Calculated properties

compound & space group & case & theory & remark & result \\
\hline
rhombohedral La$_2$AsTe & #166 & biaxial ε$_∥$ = +1%, (11$\bar{2}$0) plane & r2SCAN meta-GGA & - & average volume per atom 32.4 Å³/atom \\
CaMgRb2I6 & Pm & - & MVS & - & electron effective mass 0.56 m0 \\
CaMgSbI & R-3m & - & PET-OMat-S+D3(BJ) (machine-learned potential) & - & average volume per atom 32.3 Å³/atom \\
ZrTiSi2 & Pmc21 & - & r2SCAN meta-GGA & - & electron-phonon coupling parameter 0.142; electron mean free path at 300 K 14.62 nm \\
KSnP & R3m & - & DFT (PBEsol) & without LO-TO splitting & maximum zone-center phonon frequency (no LO-TO splitting) 301 cm^-1 \\
Ba2Zn2GeSn & P-6m2 & - & MACE-MPA-0 (machine-learned potential) & - & G$_{Hill}$ 22.10 GPa; VRH Young's modulus 55.74 GPa; elastic constant C$_{11}$ 77.50 GPa; elastic constant C$_{12}$ 31.21 GPa; elastic constant C$_{13}$ 23.26 GPa; elastic constant C$_{33}$ 50.31 GPa \\
trigonal ReMoS$_3$Te & #156 & pressurized to 6 GPa & vdW-DF3-opt1 & - & density of states within about 0.2 eV of the Fermi energy 0.334 states/eV per atom \\
tetragonal Na$_2$LiNbS$_4$ & #111 & - & DFT (PBEsol) & - & elastic constant C$_{33}$ 25.31 GPa; elastic constant C$_{44}$ 2.13 GPa; Hill-averaged Poisson ratio 0.301; longitudinal acoustic velocity (polycrystalline average) 3.118 km/s; shear sound speed (polycrystalline) 1.662 km/s; θ$_D$^el 168.2 K \\